| compound | case | functional | remark | result |
|---|---|---|---|---|
| dimer-reconstructed Si(100)-(2×1) surface with each dimer atom capped by one Cl | etch step (*Si)2SiCl2 → the surface without it + SiCl2(g) (SiCl2 leaving; once the site has reacted with 1 Cl2), periodic surface cell, 1.18 nm² in area | r2SCAN+rVV10 | includes the strain of a crowded layer | Si-Si distance at the transition state (a bond that the reaction breaks, shorter of two) 3.35 Å; Si-Si distance at the transition state (a bond that the reaction breaks, longer of two) 4.28 Å; lower bound on the barrier's imaginary frequency along the reaction coordinate at the transition state 34 cm-1 |
| H-terminated 4H-SiC(11-20) | reaction SiCl2(g) + H* → SiHCl2* (insertion in a surface bond) at a surface Si atom, slab model with a 1.07 nm² lateral cell | r2SCAN+rVV10 | - | TS distance between the two Si atoms that become bonded 2.43 Å; TS distance between the Si and H atoms that become bonded 1.63 Å; transition-state interatomic distance of the Si–H bond broken in the reaction 1.85 Å; lower bound on the size of the imaginary frequency along the reaction coordinate at the TS 308 cm-1 |